{"compound": "ordered Si0.4Ge0.6", "space_group": "C2/m", "measured": "Si0.4Ge0.6 (alloy, amorphous): optical gap 1.41 eV (film, hydrogenated alloy)", "method": "SOGGA", "computed bandgap energy [eV]": 0.41}
{"compound": "α-SnS", "space_group": "Pnma", "system": "-2.25% uniaxial strain along [010], other dimensions held", "method": "PET-MAD-S 1.6 (machine-learned potential)", "lowest Γ-point phonon frequency excluding acoustic modes (imaginary reported as negative) [cm-1]": 33.40}
{"compound": "C1 N2 Ta6", "space_group": "P-31m", "method": "MS-PBEl", "density of states within about 0.2 eV of the Fermi energy [states/eV per atom]": 0.315}
{"compound": "Ag2 Cd1 Ge1 Te4", "space_group": "I-4", "method": "PBEsol", "formation enthalpy [eV/atom]": -0.11}
{"compound": "ordered Ga0.25Al0.75Sb0.25As0.75", "space_group": "R3m", "method": "AM05", "electron band mass [mₑ]": 0.31}
{"compound": "La2 O6 Sc1 Y1", "space_group": "R3", "method": "SG4", "ε_∞ (isotropic average)": 4.613, "directionally averaged long-wavelength refractive index": 2.148, "Δn (n_e − n_o)": -0.049}
{"compound": "Cu1 Mn1 N1 Ni2", "space_group": "P4/mmm", "method": "r2SCAN+rVV10", "remark": "not the ground state", "net spin moment [μB per atom]": 0.83}
{"compound": "Cd3STe2", "space_group": "P63mc", "method": "r2SCAN", "lowest Γ-point phonon frequency excluding acoustic modes (imaginary reported as negative) [cm-1]": 18.94, "isotropic average of the lattice thermal conductivity tensor at 300 K [W/m-K]": 3.398, "300 K lattice thermal conductivity (LTC) transverse to the c axis [W/m-K]": 3.633, "c-axis phonon thermal conductivity κ_ph at T = 300 K [W/m-K]": 2.930, "lattice thermal conductivity (κ_xx + κ_yy + κ_zz)/3 at 300 K with one isotope per element [W/m-K]": 3.436}